Ga4TeSe3 in P3m1 / rev-vdW-DF2 / E − E(P3̄m1 order, 17% unlike pairs): -0.049 meV/atom